B3 aluminum arsenide, Se_As, 1 in 16 / LDA (remark: doubtful) / net spin moment of the cell 0.000 μB / largest spin moment on one atom 0.000 μB
Mg₅ZnSe₆ (magnesium zinc selenide) (P4/mmm, #123), In_Zn, 1 in 4 / PBEsol / lattice constant a 3.843 Å / lattice constant c 16.39 Å / mean distance from the doped site to its 6 nearest neighbours 2.807 Å / change in volume per atom 1.304 %
Hf3ZrS8 (P-3m1), neutral H interstitial, 36-atom cell, from the pure elements / LDA (remark: doubtful: it includes the strain energy of another functional's geometry) / defect formation energy 0.4 eV
SiSSe (P3m1, #156), free-standing 2D crystal, 5 layers / r2SCAN+rVV10 (remark: doubtful) / ionization potential 6.3 eV
ZnInAlO₄ (zinc indium aluminum oxide) (R3m, #160), V_Zn⁰, 49-atom cell, from the pure elements / PBE / defect formation energy 5.9 eV
CuInTe2 (C2/m), (010) surface, 4.1 Å film / PET-OMAD-S (machine-learned potential) / surface energy 0.3 J/m²
Hf2Cd (I4/mmm), (001) surface, 6.9 Å film / PBE / surface energy 2.6 J/m²
hexagonal antiperovskite NaBa₃N(112̄0) surface, 16.7 Å film / PBEsol / mean distance to the nearest neighbour 2.982 Å / distance between the film's outermost nuclei 16.15 Å / shortest distance between two atoms 2.647 Å
LiInO2 (R-3m), As substituting for O, 1 in 14 / PBEsol / net spin moment of the cell 1 μB / largest spin moment on one atom 0.265 μB
Sb₄SeSTe₄ (Pm, #6) / PBE+D3(BJ) / lattice constant a 7.221 Å / lattice constant b 4.170 Å / lattice constant c 10.14 Å / density 6.222 g/cm³ / mean distance to the nearest neighbour 2.848 Å / β of the conventional cell 104.3 °
tetragonal WO3 (P4/ncc), Mo substituting for W, 1 in 8 / PBEsol (remark: doubtful: the cells may differ in a second way, such as a distortion that only some of them made, so their differences needn't come from the stated change) / lattice constant a 5.323 Å / lattice constant c 7.713 Å / mean distance from the doped site to its 5 nearest neighbours 1.881 Å / change in volume per atom 0.506 %
InGaN₂ (indium gallium nitride) (Pmc2₁, #26), (010) facet, 11.7 Å film / PBE / electron affinity 4.3 eV
intermetallic KNa₃Au₈ (P3m1, #156) / PBE+D3 / calculated band gap 0.0 eV
Y₄Ti₃SnO₁₄ (yttrium titanium tin oxide) (R3̄m, #166) / MACE-MPA-0 (machine-learned potential) / volume 12 Å³ per atom
intermetallic FeCo₃ (P6̄m2, #187) / PBEsol / lattice constant a 2.454 Å / lattice constant c 8.066 Å
Sr₃Zn₆Sb₅As (P31m, #157) / PBEsol / density 5.773 g/cm³ / mean distance to the nearest neighbour 2.735 Å / lattice constant a 7.681 Å / lattice constant c 7.538 Å / mean distance from Sb to its 4 nearest neighbours 2.707 Å / mean distance from As to its 4 nearest neighbours 2.556 Å